Computed values

With r2SCAN+rVV10, we obtain for Zr2Ti2Cu2O (space group I4/mmm, #139) (partner: Mg(0001)) a work of adhesion to Mg(0001) by r2SCAN+rVV10 of 2.01 J/m², a wetting ratio with Mg(0001) by r2SCAN+rVV10 of 1.42 and an energy of the interface with Mg(0001) by r2SCAN+rVV10 of 0.51 J/m².
Calculations on the InxGa1−xAs (x = 0.1875)/AlxGa1−xAs (x = 0.5) heterojunction, (001) orientation, at the in-plane lattice constant of GaAs with HSE06+SOC yield an electron barrier from the first layer into the second of 0.559 eV, a hole barrier from the first layer into the second of 0.362 eV, a theoretical first layer's gap of 1.03 eV and a theoretical second layer's gap of 1.96 eV.
Calculations on Fm-3m TiN (100)/P63/mmc WB2 (10-12) with r2SCAN+rVV10 yield a work of separation of 2.63 J/m², a shortest distance across of 2.07 Å and a contact potential of -1.91 eV.
Calculations on CaCdAsF (space group P4/nmm, #129) with hybrid DFT (HSE06) (remark: or more) yield a hole mass in HSE06, in the heaviest direction of 50 mₑ.
Calculations on YZrTe2 (space group P-3m1) (partner: Mg(0001), face: (0 0 1)) with a learned potential, on a structure that it relaxed and DFT didn't yield a work of adhesion to Mg(0001) by a learned potential, on a structure that it relaxed and DFT didn't of 1.71 J/m².
Calculations on Fm-3m SrSe (100)/Pa-3 MgTe2 (100) with r2SCAN+rVV10 yield a work of separation of 0.331 J/m², a shortest distance across of 3.10 Å and an interface dipole of -0.626 eV.
With DFT (r2SCAN), we obtain for Ti3N (space group R-3m, #166) an energy given off on taking up solid Mg of 0.00 eV per Mg atom and a mass that the first step takes up as Mg of 0.0 %.
With a dielectric-dependent hybrid+SOC, we obtain for the β-Al0.25In0.5Ga1.25O3/β-AlxIn1−xGaO3 (x = 0.75) heterojunction, (010) orientation, at the in-plane lattice constant of β-Al0.25In0.25Ga1.5O3 an electron barrier from the first layer into the second of 0.760 eV, a theoretical first layer's gap of 4.57 eV and a theoretical second layer's gap of 5.46 eV.